| Compound | Symmetry | Case | Functional | Remark | Result |
|---|---|---|---|---|---|
| the gas-phase oxidative addition RhCl(PF3)2 + CH3OH → RhH(CH3O)Cl(PF3)2 | - | - | PBE0-D3(BJ)//ωB97X-D3(BJ) | the same calculation in ωB97M-V missed its lab check on activation energies | activation enthalpy at 298 K relative to the separated reactants on the singlet surface 66.8 kJ mol⁻¹ |
| baddeleyite-type hafnium oxide | - | oxygen divacancy, charge -3, spin 1/2, on the O site with 4 Hf at a mean 2.20 Å and the O site with 4 Hf at a mean 2.20 Å, about Ci symmetry, nucleus: Hf with 6 O at 2.07 to 2.28 Å, with the most spin, mean of 2 alike | HSE06 | hardly checked against measurements for such a metal; the orbital term is left out, and may be large; the isotropic part lacks core polarization | isotropic component of the ¹⁷⁷Hf hyperfine tensor -11.6 MHz; axial hyperfine constant b of hafnium-177 with A∥ = a + 2b -3.63 MHz |
| vacant O site near the boundary between non-crystalline HfO<sub>2</sub> and non-crystalline SiO<sub>2</sub> (model 2) | - | 1.2 Å into the amorphous SiO2 from interface 1, total charge 0, reaction: Si-Si + a free H atom → Si• + H-Si, or a bridge of H | r²SCAN+rVV10 | one path at one site in one model; not checked against measurements | energy of the initial state relative to the neutral site alone and a free H atom -0.16 eV; energy of the transition state relative to the neutral site alone and a free H atom -0.11 eV; energy of the final state relative to the neutral site alone and a free H atom -0.82 eV |
| initially bare diamond(100), with symmetric dimers (2×1), after adsorbing 2.0 H per nm² | - | 1.01 nm² cell | r²SCAN+rVV10 | from a provisional projection; r2SCAN+rVV10's magnetism here may be an artefact | ⟨ICOHP⟩ of intact C–C back bonds, before modification, surface C sites taking up 1 added H -12.84 eV; back-bond strength as mean ICOHP after modification, intact C–C bonds of surface C bonded to 1 added H -10.19 eV |
| the reaction Si2H6* → SiH3SiH2* + H* on Si/Ti-terminated C54-TiSi2(131) (axes a < b < c) | - | - | optB88-vdW//rev-vdW-DF2 | the same calculation in rev-vdW-DF2 missed its lab check | E<sub>a</sub> from the adsorbed reactant 0.04 eV; transition-state energy referenced to the vapour-phase reactant -1.56 eV |
| In-Ga-Zn oxide (amorphous, 1:4:1 metal atomic ratio) | - | Zn atom (bonded to 5 O at 1.92 to 2.25 Å), defect-free, melt-quenched sample 2 | HSE06 on r²SCAN geometries | such values missed their lab check; a learned potential made the glass; the sign means little, as η is near 1 | QCC C_Q for Zn-67 12.4 MHz |
| elementary step CH<sub>3</sub>C(O)CC(CH<sub>2</sub>)O* + O* → CH<sub>3</sub>C(O)CC(CH)O* + OH* on Mo(110) | - | - | RPBE//rev-vdW-DF2 | not checked against measurements | surface reaction energy ΔE, each adsorbate in its own cell 1.10 eV |
| Cd-substituted InAs (F-43m, In-site dopant fraction 6.25%, dopant concentration 1.1×10²¹ cm⁻³) | - | periodically repeated neutral impurity, at the pure host's r2SCAN+rVV10 lattice constants, SOC not included | HSE06 on r²SCAN geometries | this method missed its lab check | calculated ΔE<sub>g</sub> (undoped host, same hole density, jellium background) -0.011 eV; absorption-edge blueshift for the pristine host with as many holes and a uniform compensating background 0.585 eV; optical mass of the pristine host at the same hole density with compensating jellium 0.478 m0; bare plasma frequency ω<sub>p</sub> of the pristine host at equal hole density in a uniform neutralising background 1.79 eV |
| amorphous SiO<sub>2</sub> surface bearing 4.1 OH groups per nm² | - | reaction O-H* + Ru(cymene)(chd) → O-Ru(cymene)(chd·H)* (Ru(cymene)(chd) = (1,3-cyclohexadiene)(p-cymene)ruthenium) at a full inhibitor layer of bis(dimethylamino)dimethylsilane (bound by SiMe2(NMe2)2 + H* → SiC4H12N* + C2H7N; 2.1 per nm²), 1.45 nm² periodic slab model | ωB97M-V//r²SCAN+rVV10 | not checked against measurements; an unconfirmed saddle; one patch of a glass that a learned potential made; the slab has a lower form | E<sub>TS</sub> relative to the separated reactants 0.49 eV; energy barrier with respect to the adsorbed state 1.57 eV; transition-state destabilization by the inhibitor (positive if raised), inhibited minus uninhibited surface at their respective best sites 1.24 eV |
| bare, unpassivated (100) MgO | - | Cl atom (bonded to Al, and to Mg of the surface) of intact adsorbed AlMe2Cl, surface coverage 0.71 nm⁻² | r²SCAN on r²SCAN+rVV10 geometries | - | ground-state Bader charge of Cl -0.86 e; q<sub>Bader</sub>(Cl) with the core hole (hole charge included) -0.04 e; Bader electrons gained by the adsorbate upon core-hole creation (overestimates the charge transfer) 0.11 |
| N(CH<sub>3</sub>)<sub>3</sub>(a) → CH<sub>3</sub>N(CH<sub>2</sub>)CH<sub>3</sub>(a) + H(a) on the Al-terminated (110) face of Al<sub>3</sub>Ta | - | - | rev-vdW-DF2 | not checked against measurements | surface reaction energy ΔE, each adsorbate in its own cell 0.32 eV |
| In-Ga-Zn oxide (amorphous, 1:1:2 metal atomic ratio) | - | O atom (bonded to 1 In, 1 Ga and 2 Zn; 3.09 Å from the defect) at an O vacancy (charge 0; the missing O was bonded to 1 Ga and 2 Zn; nearest metals Ga at 1.5 Å, Zn at 1.6 Å, Zn at 2.0 Å, Zn at 3.5 Å and Zn at 3.6 Å) | HSE06 on r²SCAN geometries | such values missed their lab check; a learned potential made the glass | ¹⁷O C_Q -3.03 MHz |
| α-ThSi2-type LaSi2 | I41/amd | - | r²SCAN + Boltzmann transport | this method missed its lab check | phonon-limited electrical resistivity along a at 295 K 22.3 uOhm cm; phonon-limited electrical resistivity along c at 295 K 23.8 uOhm cm; orientationally averaged phonon-limited resistivity at 295 K 22.8 uOhm cm |
| InGaZnO4 | P2/m | Al on Ga's site next to Al on Zn's site, Ga and Zn ordered in rows, charge +1, atom: Al with 5 O at 1.79 to 2.22 Å, part of the defect | r²SCAN | - | ground-state Bader charge of Al 2.50 e |
| the gas-phase dissociation WSF2⁻ → WF2 + S⁻ | - | - | ωB97M-V//ωB97X-D3(BJ) | not checked against measurements; unsure, as CCSD(T) disagrees; a ground state's spin is unsure | dissociation energy D_0 4.69 eV |
| alpha-alumina | R-3c, #167 | pair made of a substitutional C impurity at the Al site and a H interstitial defect, charge +2, C1 symmetry, local vibrational mode: the highest of 6, mainly a stretch of O-H | r²SCAN | may depend on the cell's size and k-points; rough, as the stretch pulls hard on its neighbours | harmonic wavenumber 2884 1/cm; wavenumber ν̃ in the harmonic approximation for ²H on the defect's H site 2107 1/cm; harmonic wavenumber after ¹⁶O → ¹⁸O isotopic substitution of one oxygen atom 1.01 Å from the defect's hydrogen 2874 1/cm |